alpha-quartz silica [P3_221], Si-site Re (Re_Si), charge -1, spin 2, about C2 symmetry, nucleus: O with 2 Si at 1.59 to 1.62 Å, 3.55 Å from the atom with the most spin, mean of 2 alike by PBEsol on HSE06 geometries (remark: the ground state is unsure) => a_iso(¹⁷O) -1.26 MHz, anisotropic part b of the ¹⁷O hyperfine interaction (A∥ = a_iso + 2b) -0.24 MHz, CQ(¹⁷O) -5.47 MHz, site spin magnetisation (Voronoi-cell integration) 0.008 electrons
monoclinic hafnium oxide [P2_1/c], Hf-site Al next to an O monovacancy (Al_Hf–V_O), charge +2, spin 1/2, on the O site with 3 Hf at a mean 2.08 Å, about C1 symmetry, nucleus: O with 3 Hf at 2.02 to 2.21 Å, 2.56 Å from the atom with the most spin by HSE06 hybrid DFT => a_iso(¹⁷O) -15.3 MHz, anisotropic part b of the ¹⁷O hyperfine interaction (A∥ = a_iso + 2b) -9.41 MHz, CQ(¹⁷O) -1.21 MHz, quadrupole asymmetry parameter 0.89, site spin magnetisation (Voronoi-cell integration) 0.052 electrons, local s-channel spin population (PAW-sphere projection) 0.002 electrons
alpha-alumina, Al-site Ge next to an Al monovacancy (Ge_Al–V_Al), charge 0, spin 1, about C1 symmetry, nucleus: O with 4 Al at 1.86 to 2.04 Å, 2.3 Å from the atom with the most spin, mean of 2 alike by DD-PBE0 on HSE06 geometries (remark: the ground state is unsure) => a_iso(¹⁷O) -16.8 MHz, anisotropic part b of the ¹⁷O hyperfine interaction (A∥ = a_iso + 2b) -10.4 MHz, CQ(¹⁷O) 3.17 MHz, site spin magnetisation (Voronoi-cell integration) 0.117 electrons